* α-dibismuth triselenide, 2D sheet, 1-layer slab: PBEsol+D3(BJ) electron affinity (EA) 4.91 eV
* Ga2AgLiTe4 (No. 82): PET-MAD-S 1.6+D3(BJ) (machine-learned potential) maximum zone-centre vibrational frequency of the computational cell 343.5 cm⁻¹, energy of mixing ΔE_mix (reference states: AgGaTe2 and LiGaTe2, both in space group I-42d) -5.718 meV atom⁻¹
* Pb2SeTe (No. 166), (11-20) facet, 6.8 Å thin film: DFT (PBE) E_vac − E_F 4.41 eV
* NiPd2Co (No. 25), (110) facet, 8.5 Å thin film: MACE-MPA-0 (machine-learned potential) surface energy per unit area 1.52 J/m²